## HfO2/SiO2 on Si0.75Ge0.25(001) strained to Si, Si atom (bonded to 1 H at 1.47 Å, 2 Si at 2.34 to 2.35 Å and 1 Ge at 2.38 Å; bonded to the added H; 4.6 Å into the Si0.75Ge0.25 from the Si0.75Ge0.25/SiO2 interface at the channel's upper face) at a Si vacancy with added 4 H (charge 0; 3.0 Å into the Si0.75Ge0.25 from the Si0.75Ge0.25/SiO2 interface at the channel's upper face) in a stack
PBEsol ΔSCF on HSE06 geometries results
remark: atoms' shifts narrowly missed their lab check; one small model of the interface; the alloy is an ordered stand-in; the frozen core made Si's shifts 12% too large in test molecules
Si 2p CLS vs. the mean BE in the defect-free Si0.75Ge0.25 interior: -0.04 eV
Si 2p initial-state shift with respect to the average binding energy in the interior of the Si0.75Ge0.25 without the defect: -0.22 eV
core-hole relaxation part of the Si 2p chemical shift with respect to the mean line inside the defect-free Si0.75Ge0.25: 0.18 eV